First-principles data

3R-CNb₂S₂, two-dimensional crystal, 3-layer stack | optB88-vdW | work function: 5.75 eV
HfZrSi2O8 in Cm, V substituting for Si (site 2 of 2), 12.5% V | r2SCAN | total spin magnetic moment of the cell: 1 μB | largest on-site spin moment: 0.706 μB
CrPTi in P6̄2m, Mn on the Cr site (Mn_Cr), 1/9 substitution | WC | density of states within about 0.4 eV of the Fermi energy: 0.550 states/eV per atom
Al₃As₃BiGa in R3m | r2SCAN | a: 4.127 Å | unit-cell parameter c: 40.60 Å | density: 4.861 g/cm^3 | mean nearest-neighbour (NN) spacing: 2.489 Å | minimum interatomic distance: 2.457 Å
CHfN₂Zr₂(101̄0) surface in P3̄m1, 8.4 Å thick film | r2SCAN (remark: doubtful: it includes the strain energy of another functional's geometry) | surface energy per unit area: 2.82 J m-2
GeNbSiTi in Cm, neutral Ge vacancy (V_Ge), 32 atoms/cell | r2SCAN | density of states within about 0.4 eV of the Fermi energy: 0.524 states/eV per atom
S₇SeSn₃Ti in Cm, In on the Sn site (In_Sn) (next to 6 S), 1/6 substitution | r2SCAN | computed maximum gap around the Fermi energy: 0.724 eV | computed HOMO-LUMO gap: 0.000 eV
BiSbTe in P3m1 | PET-MAD-S 1.6 (machine-learned potential) | elastic stiffness coefficient c44: 14.43 GPa | Poisson's ratio (Voigt–Reuss–Hill average): 0.283 | longitudinal sound speed in the polycrystalline material: 2.266 km/s | shear sound speed (polycrystalline): 1.247 km/s | Debye temperature from elastic wave velocities: 127.1 K
Fe3NiB2 in Fmm2, (110) surface, 7.0 Å film | PBE | density of states within about 0.2 eV of the Fermi energy: 0.640 states/eV per atom | spin polarization ratio near the Fermi energy: -28.18 % | largest on-site spin moment: 2.678 μB
NiAl2 in P-3m1, neutral Ni vacancy, 27-atom cell | LDA | density of states within about 0.4 eV of the Fermi energy: 0.462 states/eV per atom
Ru₂Si in Pnma | PBEsol | a: 5.232 Å | cell parameter along the b axis: 3.992 Å | unit-cell parameter c: 7.380 Å
BaO₉Sr₂Ti₃ in P4/mmm, neutral Ti vacancy (V_Ti) (site 1 of 2), 30 atoms/cell | PBEsol (remark: doubtful: the moment doesn't fit the electron count, so bands are partly filled on this k-mesh) | computed maximum gap around the Fermi energy: 1.584 eV | computed HOMO-LUMO gap: 0.000 eV
Ca₂Mn₃O₈ in C2/m, Sb on the Mn site (Sb_Mn) (site 2 of 2), 1/6 substitution | AM05 (remark: doubtful: it includes the strain energy of another functional's geometry) | energy of substitution: 1.89 eV
ordered MgZnSi₀.₅Ge₀.₅S₄ in C2/m | r2SCAN | a: 12.55 Å | cell parameter along the b axis: 7.250 Å | unit-cell parameter c: 7.227 Å
As₄HfMo(010) surface in Cm, 8.4 Å thick film | r2SCAN | work function: 4.52 eV
luzonite-type Ga₀.₇₅In₀.₂₅P, Co on the Ga site (Co_Ga), 1/12 substitution | PBEsol | total spin magnetic moment of the cell: 2 μB | largest on-site spin moment: 1.232 μB
L12 Au₃Li(111) surface, 4.6 Å thick film | PBE (remark: doubtful: it includes the strain energy of another functional's geometry) | surface energy per unit area: 0.60 J m-2
SnGeSi4 in P-1 | PET-OMAD-S (machine-learned potential) | E_form: 0.06 eV per atom
niobium diselenide (NbSe₂), two-dimensional crystal | PBEsol | a: 3.423 Å | distance between the outermost atomic planes: 3.340 Å
Pt2Cu2Te3S in I4/mmm | SevenNet-l3i5 (machine-learned potential) | mean atomic volume: 19.9 Å^3/atom
ordered In₀.₇₅Ga₀.₂₅Te(010) surface in P1̄, 13.9 Å thick film | PBEsol | density of states within about 0.2 eV of the Fermi energy: 0.262 states/eV per atom
WMoN in I41md, (110) surface, 7.5 Å film | PBE | work function: 4.28 eV
BiSb₃SeTe₅(010) surface in Cm, 4.3 Å thick film | r2SCAN+D3(BJ) | conduction band minimum below the vacuum level: 3.48 eV
cobalt ditelluride (CoTe₂) in Pa3̄, (110) facet, 6.7 Å thick film | PBE | surface energy per unit area: 0.61 J m-2
CoNiSi₂(010) surface in Pmc2₁, 11.6 Å thick film | r2SCAN (remark: doubtful: it includes the strain energy of another functional's geometry) | surface energy per unit area: 3.20 J m-2
In5GaAs2P4 in P1 | AM05 | electron effective mass: 0.04 m_0
AuCa₄InN₂ in Amm2 | PBEsol | mean In–neighbor distance (13 nearest neighbors): 3.385 Å
CGe₇ in P3m1 | PBEsol (remark: doubtful) | density of states within about 0.4 eV of the Fermi energy: 0.132 states/eV per atom
LaNbO4 in I41/a, neutral O vacancy, 24-atom cell, from the pure elements | SevenNet-l3i5 (machine-learned potential) | formation energy E_f: 6.11 eV
zirconium nitride (ZrN) in P6₃/mmc, (101̄0) facet, 8.3 Å thick film | PBE | surface energy per unit area: 2.02 J m-2
ordered Sn₀.₅Ge₀.₅Sb₂Se₄, two-dimensional crystal | LAK (remark: doubtful) | conduction band minimum below the vacuum level: 4.58 eV
YSc2N3 in Immm, (010) surface, 7.0 Å film | HSE06 | IP: 3.91 eV